Simulation summary

Cu2O(100) with 5.6 bridging OH/nm² (model of native copper oxide), bis(2,4-dimethylpentadienyl)ruthenium adsorbed, 1.43 nm² of surface per supercell
functional: transition-state theory on r²SCAN+rVV10
remark: not checked against measurements
Arrhenius activation energy for molecular desorption (250 °C): 0.91 eV
base-10 logarithm of the Arrhenius A factor for non-dissociative desorption in s⁻¹ at 250 °C: 17.8
common logarithm of k_des in s⁻¹ for the molecularly adsorbed species leaving intact at 150 °C: 7.0
common logarithm of k_des in s⁻¹ for the molecularly adsorbed species leaving intact at 250 °C: 9.1
common logarithm of k_des in s⁻¹ for the molecularly adsorbed species leaving intact at 350 °C: 10.5
common logarithm of k_des in s⁻¹ for the molecularly adsorbed species leaving intact at 450 °C: 11.5

aluminum nitride (P6_3mc), periodically ordered alloy containing 1 Ga_Al per 6 Al lattice sites, WZ structure, P31m Al5GaN6 cell, charge state q = 0
functional: PBEsol
lattice constant a_avg expressed for the parent unit cell: 3.124 Å
c_avg (host-cell basis): 5.027 Å

O on N's site in a stack of amorphous HfO2 between TaN(001) electrodes with 4.8 more O per nm², 0.9 Å from the electrode's outer plane at interface 1, at a site bonded to 1 Hf + 5 Ta, 8.0×10¹³ per cm²
functional: r2SCAN
remark: one site in one model; not checked against measurements
E_f(EF,electrode) relative to molecular O2 and molecular N2: -1.61 eV

the reaction TiCl4* + SiH3* → TiCl3* + SiH3Cl* on Si-terminated TiSi(210) (axes b < c < a)
functional: RPBE//rev-vdW-DF2
E_act vs. separately adsorbed reactants: 0.81 eV

perovskite SrTiO3 with 2 Ta for Ti and 1 Sr vacancy in 4 formula units, lowest arrangement found, stress-free, space group C2, pseudocubic axes a ≤ b ≤ c
functional: LDA
remark: the same calculation in r2SCAN+rVV10 missed its lab check; the cell is polar, so this may be a frozen ferroelectric's response; omits the quantum motion that keeps real SrTiO3 non-polar
soft-mode frequency along the a axis: 40 cm⁻¹
frequency of the b-polarised soft phonon: 45 cm⁻¹
soft phonon frequency for polarization along c: 117 cm⁻¹
soft-mode dielectric strength normalised to the sum over all polar phonons (E ∥ a): 0.42
soft-mode dielectric strength normalised to the sum over all polar phonons (E ∥ b): 0.37
relative weight of the soft mode in the phonon part of the permittivity (E ∥ c): 0.43

a-WO3 surface (4.1 OH nm⁻²) representing the native oxide of tungsten, HfCl4 adsorbed on a full inhibitor layer of (dimethylamino)trimethylsilane (bound by SiMe3(NMe2) + H* → SiC3H9* + C2H7N; 2.7 per nm²), 1.46 nm² of surface per supercell
functional: r²SCAN+rVV10
remark: one patch of a glass that a learned potential made
shortest distance from the molecule's Cl to an inhibitor's H: 2.77 Å
vertical position of the precursor's Hf atom relative to the topmost non-hydrogen atom of the unperturbed layer, positive above: 1.2 Å
Bader charge of the adsorbate: 0.01 e

an N dangling bond (backed by two Ga and one Al) with added H near the interface of SiO2 on the polar faces of Al0.25Ga0.75N, 1.1 Å into the Al0.25Ga0.75N from interface 2, the N face, (000-1), of Al0.25Ga0.75N against SiO2
functional: HSE06
remark: one site in one model; a lower structure may be missing; not checked against measurements
binding energy (positive if bound) relative to interstitial H 4.8 Å into the Al0.25Ga0.75N (Fermi level at the VBM of Al0.25Ga0.75N): 1.62 eV
binding energy (positive if bound) relative to interstitial H 4.8 Å into the Al0.25Ga0.75N (Fermi level at mid-gap of Al0.25Ga0.75N): 3.37 eV
binding energy (positive if bound) relative to interstitial H 4.8 Å into the Al0.25Ga0.75N (Fermi level at the CBM of Al0.25Ga0.75N): 1.83 eV

gas-phase reaction Ge2H6 → GeH3 + GeH3
functional: r²SCAN-D4//PBE0-D3(BJ)
BDE_298: 275.7 kJ mol⁻¹

atomic N adlayer on the Si/Ti-terminated C54-TiSi2(131) surface (a < b < c), slab area 1.11 × 10⁻¹⁴ cm² per cell
functional: rev-vdW-DF2
remark: the surface itself rearranges
work function Φ at 16.3 nm⁻²: 5.33 eV
average Bader charge per adsorbate at a coverage of 16.3 nm⁻²: -2.06 e

antipolar o-Hf0.5Zr0.5O2 (Pbca) with 3.12% Mg cation substitution compensated by 1.56% vacancies on the O sublattice, film constrained in plane to the (001) net of the polar phase, biaxially strained by 0%, own lowest-energy orientation, alloy modeled by one Zr16Hf15MgO63 SQS
functional: r²SCAN+rVV10
Bader charge of Mg (average): 1.77 e
Bader charge of Hf (average): 2.73 e
Bader charge of Zr (average): 2.69 e
Bader charge of O (average): -1.36 e

nitrogen-doped polar orthorhombic Hf0.5Zr0.5O2 (space group Pca2_1), N on 3.12% of anion sites, compensating V_O on 1.56% of O sites, mechanically free, single SQS configuration Hf16Zr16O61N2, uniform polarization flip, spacer layers turn polar and polar layers turn into spacers
functional: HSE06 on r²SCAN+rVV10 geometries
theoretical bandgap (at the transition state): 4.5 eV

Pd3Ca2Ge (R-3m)
functional: PBEsol
remark: not checked against measurements
AFS (sum of spin-up and spin-down): 16.2 Å⁻²
average Fermi velocity: 6.95 ×10⁵ m/s
DOS at EF: 0.293 states/(eV atom)

gas-phase reaction MgCp2 → MgCp + Cp
functional: r²SCAN-D4//PBE0-D3(BJ)
remark: not checked against measurements
BDE_298: 326.4 kJ mol⁻¹

amorphous InGaZnO4 of low density (5.24 g/cm³), O atom (bonded to 2 In, 1 Ga and 1 Zn at 1.86 to 2.41 Å), defect-free, quenched sample 7
functional: LAK on r²SCAN geometries
remark: such values missed their lab check; a learned potential made the glass
¹⁷O quadrupolar coupling constant C_Q: 2.86 MHz

EtOH adsorbed on fluorinated monoclinic HfO2(001), with 7.6 bridging F per nm², undissociated, 0.95 molecules/nm²
functional: rev-vdW-DF2//r²SCAN+rVV10
remark: not checked against measurements; one of several forms of this termination; the surface is metastable, as it has a lower form
adsorption energy (negative if bound): -1.40 eV

H-terminated Si(100)-(2×1), one H per surface dimer atom, reaction Ru(chd)(CO)3 → Ru(chd)(CO)2* + CO (Ru(chd)(CO)3 = tricarbonyl(1,3-cyclohexadiene)ruthenium), 1.18 nm² supercell, gas pressure 10 Pa
functional: transition-state theory on ωB97M-V//r²SCAN+rVV10
remark: not checked against measurements
log10 k_des (k_des in s⁻¹) for the gaseous product at 250 °C: 12.8

the gas-phase dissociation InH(OEt) → In(OEt) + H
functional: ωB97M-V//ωB97X-D3(BJ)
remark: not checked against measurements
dissociation energy at 0 K: 0.91 eV

gas-phase dissociative electron attachment e⁻ + nBu → C2H5⁻ + C2H4, parent molecule: butyl radical
functional: r²SCAN-D4//ωB97X-D3(BJ)
remark: not checked against measurements
thermochemical threshold Eth(0 K): 1.42 eV

amorphous oxide with a metal composition of In:Ga:Zn = 5:1:3, O atom (bonded to 2 In and 2 Zn; 3.83 Å from the defect) at interstitial H (charge -1; as a hydroxyl; nearest metals Zn at 2.4 Å, Ga at 2.5 Å, In at 2.6 Å, In at 2.7 Å and In at 2.8 Å)
functional: r2SCAN
remark: not checked against measurements; a learned potential made the glass; metals trap two of the electrons, and in HSE06 such forms are almost never as stable as charge +1; without the cell's charged background, about 0.2 eV higher per unit of positive charge; with the core hole its sign may differ
initial-state O 1s binding energy relative to the average for oxygen in the defect-free film: 0.01 eV
initial-state O 1s core-level shift (CLS) from the same atom's binding energy in the pristine structure: 0.01 eV

CH2C(CH2)O adsorbed on Pt(111)
functional: rev-vdW-DF2
remark: this method missed its lab check
reaction energy to form it from the gases CH4, H2O and H2: 2.65 eV

Sc substituting for Al at the coincidence interface of Al3Sc(111) with N-terminated TiN(111), substituting on the most compressed Al site, one antisite atom per 0.87 nm², matched at 1:4 surface cells, rotated by 0°, TiN strained by -3.4% and -3.4%
functional: r2SCAN
remark: not checked against measurements; an idealized interface, with no sites tried inside the TiN
segregation energy E_seg (zero: solute substituting in bulk Al3Sc, negative: bound): -1.70 eV

N on O's site near the interface of amorphous Al2O3 on amorphous InGaZnO4, 2.7 Å into the amorphous InGaZnO4 from interface 2
functional: HISS
remark: one site in one model; a metastable level in HSE06; the glass itself may hold the carrier; includes a wider rearrangement of the stack; the same calculation in HSE06 missed its lab check
defect level (+2/+1) above EV of a-InGaZnO4: 2.70 eV
defect level (+1/0) above EV of a-InGaZnO4: 3.35 eV

HI adsorption complex on clean Ir(111), undissociated, 0.98 molecules/nm²
functional: r²SCAN+rVV10
remark: at best metastable, as a reacted form is lower in r2SCAN+rVV10
deformation energy of the substrate: 0.07 eV
distortion energy of the adsorbate, E_dist,ads: 0.01 eV
adsorbate-surface interaction energy E_int at the adsorbed geometry: -0.86 eV
change in nonlocal dispersion energy on adsorption: -0.31 eV
adsorption ΔZPE: 0.03 eV
highest harmonic wavenumber of the adsorbate: 2129 cm⁻¹

α-cristobalite SiO2(101) with 4.9 single silanols per nm², reaction O-H* + BBr3 → O-BBr2* + HBr (first ligand exchange), 1.63 nm² cell
functional: r²SCAN+rVV10
r(B-O), bond formed, in the product geometry: 1.32 Å